Calculated properties

Formula; Space group; Case; Theory; Remark; Result
low-cristobalite SiO₂(101) (single-silanol coverage: 4.9 nm⁻²); -; "band of the bend of OH bonded to Hf (mixed with the torsion of OH bonded to Si; Hf-O stretch of OH bonded to Hf; one mode per cell) at the reacting site after the step Hf-O-H* + HfCl4 → Hf-O-HfCl3* + HCl (earlier: HfCl4 binds at O-H and loses Cl as HCl, then H2O replaces the grafted group's Cl with OH, releasing HCl (three times)), simulation cell of 1.6 nm²"; r2SCAN+rVV10; "not checked against measurements; the product may have lower forms"; infrared band strength per cell for out-of-plane polarisation 12 km/mol
N₂_ads → 2 N_ads on MoSi₂(112) (tetragonal, Si-terminated, N precoverage 9.7 nm⁻²); -; A = 1.24 nm²; r2SCAN+rVV10//rev-vdW-DF2; "the same calculation in rev-vdW-DF2 missed its lab check on clean surfaces' barriers; the surface itself rearranges; the layer rearranges into a lower form than its reference; the layer has a lower arrangement that the search missed; may include a further rebuilding of the surface"; E_a of the reverse step, with the products adsorbed apart as the reference 1.65 eV
the reaction RuO4* → RuO3* + O* on Al-terminated RuAl(100) precovered with 6.5 CH3 per nm²; -; 1.07 nm² cell; harmonic transition-state theory on r2SCAN+rVV10//rev-vdW-DF2; "the same calculation in rev-vdW-DF2 missed its lab check on clean surfaces' barriers; the barrier may be too high, as the path starts above the reactants' lowest state; the saddle has no imaginary mode on a rigid slab; the layer rearranges into a higher form than its reference, and a lower one may exist; may be too fast, as any rise to the separated fragments isn't counted"; log₁₀ of the reaction probability per gas-surface collision at 300 °C, without blocking by the layer 0.0
gas-phase reaction TiF4 → TiF3 + F; -; -; a collision-limit estimate on ωB97M(2)//PBE0-D3(BJ); not checked against measurements; "log₁₀ of the upper-bound high-pressure-limit rate coefficient in s⁻¹ at 200 °C -43.1; log₁₀ of the upper-bound high-pressure-limit rate coefficient in s⁻¹ at 300 °C -32.5; log₁₀ of the upper-bound high-pressure-limit rate coefficient in s⁻¹ at 400 °C -25.0"
amorphous TiO₂ film surface with an areal OH density of 4.1/nm²; -; "reaction MoCl5 → MoCl4* + Cl* at a full inhibitor layer of (dimethylamino)trimethylsilane (bound by SiMe3(NMe2) + H* → SiC3H9* + C2H7N; 3.4 per nm²), less one molecule per cell,, supercell area of 1.46 nm²"; HSE06-D3(BJ)//r2SCAN+rVV10; "not checked against measurements; a product has no bond to the surface, and might desorb; one patch of a glass that a learned potential made"; energy change of reaction from isolated reactants to adsorbed products -1.50 eV
Br atom elimination from AsFBr₂ upon gas-phase electron capture to leave the AsFBr⁻ anion; -; -; PBE0-D3(BJ)//ωB97X-D3(BJ); "not checked against measurements; a ground state's spin is unsure"; thermochemical threshold at 0 K 1.26 eV
gas-phase reaction SiHFBrI⁻ → SiHFBr⁻ + I; -; -; ωB97M-V//ωB97X-D3(BJ); not checked against measurements; E_diss at 0 K 1.82 eV
gaseous WOBr2; -; name: dibromooxotungsten; r2SCAN-D4//ωB97X-D3(BJ); "not checked against measurements; a ground state's spin is unsure"; "vertical ionisation energy (VIE) 8.52 eV; first adiabatic ionization energy 8.32 eV; EA (vertical) 1.80 eV; EA_adiab 1.85 eV"
alpha-Al2O3; R-3c; N migration by the interstitial mechanism, path: the lowest for long-range travel, charge -3; r2SCAN; not checked against measurements; "lowest eigenvalue of the saddle-point elastic dipole tensor relative to the orientation-averaged ground state (positive for lattice expansion) -6.0 eV; intermediate principal component of the activation elastic dipole, saddle point minus orientation-averaged ground state (positive if it expands the crystal) 2.7 eV; ΔP_max, largest principal elastic dipole of the transition state after subtracting the orientation-averaged ground-state dipole (positive for dilatation of the crystal) 11.6 eV"
carbon; Fd-3m; As_{C}-N_{C} pair, charge-state-specific ground-state geometry; HSE06; -; "algebraically smallest eigenvalue of P_ij, the elastic dipole tensor, in the 0 charge state (positive if the crystal expands) 10.0 eV; P_2 (q = 0), elastic dipole tensor eigenvalue with P_1 ≤ P_2 ≤ P_3 (positive for expansion) 32.4 eV; elastic dipole tensor, max. principal value (q = 0, > 0 for expansion) 65.0 eV"
amorphous Ga₂O₃; -; "O atom (bonded to 3 Ga; 3.54 Å from the defect) (the lower in coupling of 2 such) at interstitial H (charge +1; as a hydroxyl; nearest metals Ga at 2.4 Å, Ga at 2.5 Å, Ga at 2.8 Å, Ga at 3.3 Å and Ga at 3.3 Å)"; LAK on r2SCAN geometries; "such values missed their lab check; a learned potential made the glass; includes a lasting rearrangement of the glass"; ¹⁷O C_Q 3.30 MHz
gas-phase dissociative ionization e⁻ + AlEtCl → AlCl + C2H5⁺ + 2 e⁻; -; -; r2SCAN-D4//ωB97X-D3(BJ); not checked against measurements; thermochemical threshold at 0 K 9.63 eV
IGZO; P2/m; Mg_{Zn}-Va_{Zn} pair, Ga and Zn ordered in rows, charge -1, spin 1/2, about C1 symmetry, nucleus: Mg with 5 O at 1.98 to 2.09 Å, part of the defect, 4.02 Å from the atom with the most spin; HSE06; this charge is never the stable one; "e²qQ/h for ²⁵Mg -4.44 MHz; EFG asymmetry (V_xx − V_yy)/V_zz 0.38; integrated spin magnetization in the atom's Voronoi volume 0.000 electrons"
silicon; Fd-3m; substitutional As on the Si site at the (111) extrinsic stacking fault, q = +1, with respect to the same defect in the bulk; PBEsol on rescaled r2SCAN geometries (VASP); not checked against measurements; "E_seg (cubic stacking, 1.2 Å from the fault midplane) 0.020 eV; site energy at 2.0 Å from the fault center (hexagonal stacking) -0.020 eV"
gas-phase reaction MnCp2 → MnCp + Cp; -; -; r2SCAN-D4//PBE0-D3(BJ); "not checked against measurements; a ground state's spin is unsure"; bond dissociation enthalpy (BDE) at 298 K 269.9 kJ/mol
ferroelectric orthorhombic zirconia; -; Re_{Zr}; G0W0@r2SCAN + r2SCAN relaxation energies; "spin-orbit coupling matters here, and is left out; less sure for a partly filled d or f shell; the host's gap may be too narrow; not converged with the cell's size; not checked against measurements"; (+3/+2) CTL above the VBM 1.59 eV
the bcc W(110) / 2 atomic planes of hcp Ti(0001) / bcc W(110) junction; -; listed from the bottom up, matched at 15:14:15 surface cells, strained by up to 1.3%, close-packed rows parallel; PBEsol + Landauer transport; "the same calculation in r2SCAN missed its lab check on sharp joins of pure metals; an idealized interface; a layer is distorted or partly rebuilt; its magnetic state is unsure"; "RA 1.90 fΩ m²; average electron reflection coefficient 62.8 %; G/A (Landauer) 0.3312 ×10¹⁵ S/m²"
CH₃N(ads) → CH₂N(ads) + H(ads) on Si-terminated IrSi(011) (axes b < a < c); -; -; r2SCAN+rVV10//rev-vdW-DF2; the same calculation in rev-vdW-DF2 missed its lab check; activation energy from the adsorbed reactant 0.34 eV
tetragonal strontium titanate; I4/mcm; Va_{Ti}, charge -1, spin 1/2, about C1 symmetry, nucleus: O with 1 Ti at 1.76 Å and 4 Sr at 2.58 to 2.71 Å, 3.47 Å from the atom with the most spin; HSE06; "this charge is never the stable one; the state is in doubt; some of the distortion may be the host's own"; "principal component of A(¹⁷O) with the smallest absolute value -2.76 MHz; oxygen-17 hyperfine interaction tensor eigenvalue with the middle absolute value -2.80 MHz; oxygen-17 hyperfine interaction tensor eigenvalue farthest from zero -7.64 MHz; core-polarisation term of the isotropic ¹⁷O HFCC 1.13 MHz"
Sb-doped monoclinic Hf₀.₅Zr₀.₅O₂ (P21/c) with Sb on 18.8% of cation sites and charge-compensating vacancies on 4.69% of O sites; -; stress-free, Hf₁₃Zr₁₃Sb₆O₆₁ SQS supercell, one configuration; LDA; not checked against measurements; mean high-frequency relative permittivity 5.51
single Mg interstitial in densified amorphous SiO₂; -; charge state 0, averaged over the lowest-energy site in each cell; r2SCAN; "this method missed its lab check; the glass is a bond-switching model"; distance from Mg to its nearest neighbor 1.85 Å
indium antimonide; F-43m; aluminum replacing indium at the intrinsic stacking fault on the (111) plane, charge state 0; r2SCAN (VASP); not checked against measurements; "E_seg at the site nearest the fault plane, negative for binding 0.014 eV; minimum segregation energy among sites near the fault, negative if attractive 0.003 eV"
a-InZnO (In:Zn = 1:3); -; "O atom (bonded to 4 Zn; 2.91 Å from the defect) at interstitial H (charge +1; as a hydroxyl; nearest metals Zn at 2.5 Å, Zn at 2.5 Å, Zn at 2.5 Å, Zn at 2.6 Å and Zn at 2.7 Å)"; r2SCAN; "such values missed their lab check; a learned potential made the glass"; "¹⁷O C_Q -3.21 MHz; electric-field-gradient (EFG) asymmetry η 0.60"
an isolated pair of neutral Cr and Sn atoms; -; lowest electronic state found, head-on collision, by centre-of-mass energy; scalar-relativistic MP2; not checked against measurements; "minimum approach distance at an energy of 1 eV 2.064 Å; minimum approach distance at an energy of 3 eV 1.909 Å; minimum approach distance at an energy of 10 eV 1.660 Å; minimum approach distance at an energy of 30 eV 1.407 Å; minimum approach distance at an energy of 100 eV 1.114 Å; minimum approach distance at an energy of 300 eV 0.847 Å"
[RuF₄(H₂O)₂]− in water; -; octahedral, spin multiplicity 2; ωB97M-V/SMD//B3LYP-D4 with 12 explicit outer waters; -; total IAO charge of the explicit outer hydration shell -0.08 e
an O vacancy with added 2 H near the interface of amorphous Al2O3 on amorphous InGa3Zn2O8; -; 1.2 Å into the amorphous Al2O3 from interface 1; r2SCAN; "one site in one model; one charge is only metastable; includes a wider rearrangement of the stack; the same calculation in HSE06 missed its lab check"; "thermodynamic transition level ε(+2/+1) relative to the valence band maximum of amorphous InGa₃Zn₂O₈ 3.69 eV; thermodynamic transition level ε(+2/0) relative to the valence band maximum of amorphous InGa₃Zn₂O₈ 2.74 eV"
In_S point defect in suspended monolayer 2H-MoS₂; -; -; r2SCAN+rVV10; "a lower bound, as the guest's own compounds aren't counted; not checked against measurements"; "E_f(q = 0), Mo-rich, μ_In = μ(solid In) 1.59 eV; E_f(q = 0), S-rich, μ_In = μ(solid In) 2.98 eV"
nickel monosilicide; Pnma; In diffusing by the vacancy mechanism, Si-site species + V_Si pair, cell setting with b < a < c; r2SCAN; not checked against measurements; solute–vacancy binding enthalpy at 0 K (positive when the pair is bound) 0.22 eV
indium phosphide; -; Va_{In}, total spin moment of 1 μB in the -2 charge state and 0 μB in the -3 charge state; DD-r2SCAN; such values missed their lab check; "Franck–Condon shift d_FC in charge state -2, from the geometry of charge state -3 0.26 eV; Huang–Rhys factor in charge state -2, starting from the geometry of charge state -3 20; effective phonon energy at charge -2, -2/-3 configuration coordinate 12 meV; Franck–Condon shift d_FC in charge state -3, from the geometry of charge state -2 0.42 eV; Huang–Rhys factor in charge state -3, starting from the geometry of charge state -2 31; effective phonon energy at charge -3, -2/-3 configuration coordinate 13 meV"
gaseous B(CH2SiMe3)Cl2⁻; -; doublet, anion of: dichloro(trimethylsilylmethyl)borane; ωB97X-D3(BJ); the ion is at best metastable; "Hirshfeld charge of the boron atom -0.12 e; Hirshfeld charge on the trimethylsilylmethyl ligand -0.37 e; Hirshfeld net atomic charge on each chlorine -0.27 e; Hirshfeld N_α − N_β for the B atom 0.65; Hirshfeld spin population on the trimethylsilylmethyl ligand 0.13; Hirshfeld spin on each Cl 0.11"
(001)-oriented polar orthorhombic Hf₀.₅Zr₀.₅O₂ (space group Pca2_1) between short-circuited oxygen-terminated IrO₂(100) electrodes; -; 8 cation planes thick, ordered alloy, rutile IrO2 strained to fit the film, abrupt single-domain model, polarization counted from cubic fluorite, polarized from bottom to top, with one O moved from the film's outermost layer into the electrode at the top interface, one per 79 Å², neutral cell, planes counted from the interface that the polarization points away from; r2SCAN+rVV10; "not checked against measurements; an electrode reconstructed; the film became distorted at an interface"; "DOS at the Fermi level in cation layer 1 0.050 per eV per cation; DOS at the Fermi level in cation layer 2 0.0030 per eV per cation; DOS at the Fermi level in cation layer 3 0.00037 per eV per cation; DOS at the Fermi level in cation layer 4 2.4e-05 per eV per cation; DOS at the Fermi level in cation layer 5 1.4e-05 per eV per cation; DOS at the Fermi level in cation layer 6 0.00014 per eV per cation"
c-boron nitride; -; copper at the boron position, charge -2, atom: N with 3 B at 1.48 Å and 1 Cu at 1.83 Å, 1.8 Å from the defect; r2SCAN; -; "ground-state Bader charge of N -2.20 e; change in N Bader charge relative to the perfect crystal 0.03 e"